Simulation summary

According to HSE06 hybrid DFT, BaSr4Zn (P4/mmm) has a calculated bandgap energy of 0.00 eV. According to r2SCAN meta-GGA, a (010)-oriented TaRu6Ga5 surface (Cmmm) (19.2 Å film) has a calculated bandgap energy of 0.00 eV. According to DFT-LDA, the (100) surface of Zr2TiN (Immm) (8.2 Å film) has a calculated bandgap energy of 0.00 eV. According to HSE06 hybrid DFT, the (110) surface of SrMg3La2 (P4/mmm) (11.3 Å film) has a calculated bandgap energy of 0.00 eV. According to HSE06 hybrid DFT, a slab cut parallel to the (001) plane of Au3Ag4 (about 12 Å thick) has a calculated bandgap energy of 0.00 eV. At the DFT (PBEsol) level, Ca2PdAuAl2Ge2 (Pm) shows a calculated bandgap energy of 0.00 eV. At the DFT (PBEsol) level, a (100)-oriented CaAu2GaAl surface (I-4m2) (8.3 Å film) shows a calculated bandgap energy of 0.00 eV. According to HSE06 hybrid DFT, Hg2MgZnSe4 (I-4) has a calculated bandgap energy of 1.32 eV. According to HSEsol, an atomically thin sheet of HfZr2S6 (P-31m) (3 layers) has a calculated bandgap energy of 1.85 eV. At the DFT (PBEsol) level, Be3HgZn2Te6 (Cm) shows a calculated bandgap energy of 0.77 eV. According to DFT (PBEsol), the (101) surface of MgIn2Se4 (I-42m) (5.2 Å film) has a calculated bandgap energy of 1.55 eV. At the r2SCAN meta-GGA level, Co3Pt2Cu7 (P2/m) shows a calculated bandgap energy of 0.00 eV.